a single Au adatom at a B step (with a triangular microfacet) of Os(0001) | transition-state theory on RPBE with r2SCAN+rVV10's prefactor (remark: the same calculation in r2SCAN+rVV10 missed its lab check on barriers) | single-path rate of adatom descent at the step via the hopping mechanism at 25 °C: 6.4e+06 s⁻¹ | single-path rate of adatom descent at the step via the hopping mechanism at 100 °C: 7e+07 s⁻¹ | single-path rate of adatom descent at the step via the hopping mechanism at 250 °C: 1.1e+09 s⁻¹ | single-path rate of adatom descent at the step via the hopping mechanism at 400 °C: 4.9e+09 s⁻¹
Pd adatom at a close-packed Nb(110) step | transition-state theory on r2SCAN+rVV10 with PBEsol's prefactor (remark: this method missed its lab check on barriers; the program warned about an electronic state; the slab's magnetism may be an artefact) | single-path rate of adatom descent at the step via the hopping mechanism at 25 °C: 7.4e-06 s⁻¹ | single-path rate of adatom descent at the step via the hopping mechanism at 100 °C: 0.023 s⁻¹ | single-path rate of adatom descent at the step via the hopping mechanism at 250 °C: 210 s⁻¹ | single-path rate of adatom descent at the step via the hopping mechanism at 400 °C: 34000 s⁻¹
a single Ag adatom at an A step (with a square microfacet) of Au(111) | transition-state theory on r2SCAN+rVV10 (remark: this method missed its lab check on barriers) | single-path rate of adatom descent at the step via the hopping mechanism at 25 °C: 4e+06 s⁻¹ | single-path rate of adatom descent at the step via the hopping mechanism at 100 °C: 5.3e+07 s⁻¹ | single-path rate of adatom descent at the step via the hopping mechanism at 250 °C: 1e+09 s⁻¹ | single-path rate of adatom descent at the step via the hopping mechanism at 400 °C: 5.1e+09 s⁻¹
Sn monomer at an A step (square microfacet) on Ti(0001) | transition-state theory on r2SCAN+rVV10 with PBEsol's prefactor (remark: this method missed its lab check on barriers) | single-path rate of adatom descent at the step via the hopping mechanism at 25 °C: 1.8e-06 s⁻¹ | single-path rate of adatom descent at the step via the hopping mechanism at 100 °C: 0.0085 s⁻¹ | single-path rate of adatom descent at the step via the hopping mechanism at 250 °C: 130 s⁻¹ | single-path rate of adatom descent at the step via the hopping mechanism at 400 °C: 29000 s⁻¹
Nb monomer at an A step (square microfacet) on Ru(0001) | transition-state theory on r2SCAN+rVV10 with PBEsol's prefactor (remark: this method missed its lab check on barriers; the slab's magnetism may be an artefact) | single-path rate of adatom descent at the step via the hopping mechanism at 25 °C: 0.0012 s⁻¹ | single-path rate of adatom descent at the step via the hopping mechanism at 100 °C: 1.4 s⁻¹ | single-path rate of adatom descent at the step via the hopping mechanism at 250 °C: 4300 s⁻¹ | single-path rate of adatom descent at the step via the hopping mechanism at 400 °C: 380000 s⁻¹
Mo monomer at an A step (square microfacet) on Re(0001) | transition-state theory on PBEsol with r2SCAN+rVV10's prefactor (remark: the same calculation in r2SCAN+rVV10 missed its lab check on barriers) | single-path rate of adatom descent at the step via the hopping mechanism at 25 °C: 1e-07 s⁻¹ | single-path rate of adatom descent at the step via the hopping mechanism at 100 °C: 0.00088 s⁻¹ | single-path rate of adatom descent at the step via the hopping mechanism at 250 °C: 26 s⁻¹ | single-path rate of adatom descent at the step via the hopping mechanism at 400 °C: 8000 s⁻¹
isolated Ti adatom at the B-type step (triangular microfacet) on Al(111) | transition-state theory on RPBE with r2SCAN+rVV10's prefactor (remark: the same calculation in r2SCAN+rVV10 missed its lab check on barriers; the adatom is metastable, as it's lower once it enters or rearranges the surface; functionals disagree on its spin) | single-path rate of adatom descent at the step via the hopping mechanism at 25 °C: 270 s⁻¹ | single-path rate of adatom descent at the step via the hopping mechanism at 100 °C: 28000 s⁻¹ | single-path rate of adatom descent at the step via the hopping mechanism at 250 °C: 5.5e+06 s⁻¹ | single-path rate of adatom descent at the step via the hopping mechanism at 400 °C: 1e+08 s⁻¹
a single Ir adatom at a B step (with a triangular microfacet) of Pd(111) | transition-state theory on RPBE with PBEsol's prefactor (remark: the same calculation in r2SCAN+rVV10 missed its lab check on barriers; the adatom is metastable, as it's lower once it enters or rearranges the surface; the slab's magnetism may be an artefact) | single-path rate of adatom descent at the step via the hopping mechanism at 25 °C: 250 s⁻¹ | single-path rate of adatom descent at the step via the hopping mechanism at 100 °C: 24000 s⁻¹ | single-path rate of adatom descent at the step via the hopping mechanism at 250 °C: 4.5e+06 s⁻¹ | single-path rate of adatom descent at the step via the hopping mechanism at 400 °C: 8.1e+07 s⁻¹
isolated Pd adatom at the B-type step (triangular microfacet) on Ir(111) | transition-state theory on PBEsol with r2SCAN+rVV10's prefactor (remark: the same calculation in r2SCAN+rVV10 missed its lab check on barriers) | single-path rate of adatom descent at the step via the hopping mechanism at 25 °C: 980 s⁻¹ | single-path rate of adatom descent at the step via the hopping mechanism at 100 °C: 71000 s⁻¹ | single-path rate of adatom descent at the step via the hopping mechanism at 250 °C: 9.3e+06 s⁻¹ | single-path rate of adatom descent at the step via the hopping mechanism at 400 °C: 1.4e+08 s⁻¹
W monomer at an A step (square microfacet) on Rh(111) | transition-state theory on PBEsol (remark: the same calculation in r2SCAN+rVV10 missed its lab check on barriers; the adatom is metastable, as it's lower once it enters or rearranges the surface) | single-path rate of adatom descent at the step via the hopping mechanism at 25 °C: 8.6e-13 s⁻¹ | single-path rate of adatom descent at the step via the hopping mechanism at 100 °C: 7.3e-08 s⁻¹ | single-path rate of adatom descent at the step via the hopping mechanism at 250 °C: 0.030 s⁻¹ | single-path rate of adatom descent at the step via the hopping mechanism at 400 °C: 40 s⁻¹
isolated Cu adatom at the B-type step (triangular microfacet) on Zr(0001) | transition-state theory on RPBE with PBEsol's prefactor (remark: the same calculation in r2SCAN+rVV10 missed its lab check on barriers; the program warned about an electronic state; the slab's magnetism may be an artefact) | single-path rate of adatom descent at the step via the hopping mechanism at 25 °C: 24 s⁻¹ | single-path rate of adatom descent at the step via the hopping mechanism at 100 °C: 3800 s⁻¹ | single-path rate of adatom descent at the step via the hopping mechanism at 250 °C: 1.2e+06 s⁻¹ | single-path rate of adatom descent at the step via the hopping mechanism at 400 °C: 3e+07 s⁻¹
isolated Mn adatom at the B-type step (triangular microfacet) on Hf(0001) | transition-state theory on r2SCAN+rVV10 with PBEsol's prefactor (remark: this method missed its lab check on barriers; functionals disagree on its spin; the slab's magnetism may be an artefact) | single-path rate of adatom descent at the step via the hopping mechanism at 25 °C: 2.4e-05 s⁻¹ | single-path rate of adatom descent at the step via the hopping mechanism at 100 °C: 0.061 s⁻¹ | single-path rate of adatom descent at the step via the hopping mechanism at 250 °C: 470 s⁻¹ | single-path rate of adatom descent at the step via the hopping mechanism at 400 °C: 66000 s⁻¹